Computed values

Within DD-PBE0 on HSE06 geometries, Sc on Zr's site in monoclinic ZrO2 [P21/c] (charge +1, spin 1, about C1 symmetry, nucleus: Sc with 7 O at 2.10 to 2.22 Å, part of the defect, 2.16 Å from the atom with the most spin) (remark: transition-metal guests' couplings missed their lab check; a lower, rearranged state exists) is found to have an isotropic ⁴⁵Sc hyperfine coupling a of -11.6 MHz and an axial ⁴⁵Sc hyperfine coupling b (A∥ = a + 2b) of 0.51 MHz.
A Sc atom occupying a Si lattice site (Sc_Si) in zincblende SiC (3C polytype, charge 0, spin 1/2, about C3v symmetry, nucleus: Sc with 4 C at 2.10 to 2.17 Å, part of the defect, 2.17 Å from the atom with the most spin) was studied in DD-PBE0 on HSE06 geometries (remark: transition-metal guests' couplings missed their lab check), where its isotropic ⁴⁵Sc hyperfine coupling a equals 22.2 MHz and its axial ⁴⁵Sc hyperfine coupling b (A∥ = a + 2b) equals 31.0 MHz.
Within PBEsol on HSE06 geometries, the Mn-Sc pair (Mn_Ga–Sc_Ga) in wurtzite GaN [P6_3mc] (charge 0, spin 2, about Cs symmetry, nucleus: Sc with 4 N at 2.05 to 2.09 Å, part of the defect, 3.17 Å from the atom with the most spin) (remark: transition-metal guests' couplings missed their lab check) is found to have an isotropic ⁴⁵Sc hyperfine coupling a of 1.25 MHz and an axial ⁴⁵Sc hyperfine coupling b (A∥ = a + 2b) of 0.51 MHz.
Within PBEsol on HSE06 geometries, the Sc-H pair (Sc_Hf–H_i) in o-HfO2 [Pca2_1] (charge -1, spin 1/2, about C1 symmetry, nucleus: Sc with 7 O at 2.11 to 2.31 Å and 1 H at 2.39 Å, part of the defect, 2.39 Å from the atom with the most spin) (remark: transition-metal guests' couplings missed their lab check; this charge is never the stable one; the electron may be partly the host's own) is found to have an isotropic ⁴⁵Sc hyperfine coupling a of -3.44 MHz and an axial ⁴⁵Sc hyperfine coupling b (A∥ = a + 2b) of -0.54 MHz.
Within r2SCAN on HSE06 geometries, a Sc atom occupying an Y lattice site (Sc_Y) in cubic Y2O3 [Ia-3] (charge +1, spin 1/2, on the Y site with 6 O at a mean 2.28 Å, about C1 symmetry, nucleus: Sc with 6 O at 2.07 to 2.29 Å, part of the defect, 2.29 Å from the atom with the most spin) (remark: transition-metal guests' couplings missed their lab check) is found to have an isotropic ⁴⁵Sc hyperfine coupling a of -12.0 MHz and an axial ⁴⁵Sc hyperfine coupling b (A∥ = a + 2b) of 0.05 MHz.
A Sc atom occupying a Hf lattice site (Sc_Hf) in zircon-type HfSiO4 (charge 0, spin 1/2, about C1 symmetry, nucleus: Sc with 8 O at 2.08 to 2.71 Å, part of the defect, 2.71 Å from the atom with the most spin) was studied in HSE06 hybrid DFT (remark: transition-metal guests' couplings missed their lab check; a lower, rearranged state exists), where its isotropic ⁴⁵Sc hyperfine coupling a equals -8.97 MHz and its axial ⁴⁵Sc hyperfine coupling b (A∥ = a + 2b) equals 1.05 MHz.
The Sc-Sc pair (Sc_Hf–Sc_Hf) in ordered Hf0.5Zr0.5O2 [Pc] (polar orthorhombic phase, Hf and Zr in alternate (001) planes, charge -1, spin 1/2, about C1 symmetry, nucleus: Sc with 7 O at 2.11 to 2.31 Å, part of the defect, 2.15 Å from the atom with the most spin) was studied in r2SCAN on HSE06 geometries (remark: transition-metal guests' couplings missed their lab check; this charge is never the stable one), where its isotropic ⁴⁵Sc hyperfine coupling a equals -18.3 MHz and its axial ⁴⁵Sc hyperfine coupling b (A∥ = a + 2b) equals -0.27 MHz.